Computed values

- V_O in an amorphous-Al2O3 stack between TiN(001) electrodes, 2.0 Å from the electrode's outer plane at interface 2, at a site bonded to 2 Al + 1 Ti, 8.6×10¹³ per cm²: HSE06 (remark: one site in one model; not checked against measurements) E_scav of this O onto an interior N site of the electrode, that N pushed towards or into the interface (negative = favourable) 5.54 eV